First-principles data

compound	system	functional	remark	Ta 4f7/2 binding energy (referenced to the Fermi level, calibrated to one measured line) [eV]
adsorbate-free cubic-phase TaN(100) with structural distortion	surface Ta atom (bonded to 5 N, and to C of the adsorbate; 0.6 Å below the adsorbate-free surface's top heavy atom; one of 2 alike) beside intact adsorbed CoCp2, adsorption density 0.65 nm⁻²	r²SCAN ΔSCF on r²SCAN+rVV10 geometries	its lab check passed, but had no case like this; the thin slab distorts; the surface is metastable, as it has a lower form; partly dissociated, with a bond stretched by over 18%; the slab is probably too thin, so it may be 0.4 eV off; its calibration, in a metal, may not carry over	23.82